First-principles data

near-interface C_O in an a-HfO₂/a-InGa₃Zn₂O₈ stack, 1.9 angstroms inside the InGa₃Zn₂O₈ (amorphous) from interface 1
functional: HISS
remark: one site in one model; one charge is only metastable; the glass itself may hold the carrier; includes a wider rearrangement of the stack; the same calculation in HSE06 missed its lab check
Fermi level above the amorphous InGa₃Zn₂O₈ VBM at which charge states +4 and +2 have equal formation energy: 3.93 eV
Fermi level above the amorphous InGa₃Zn₂O₈ VBM at which charge states +2 and -2 have equal formation energy: 4.47 eV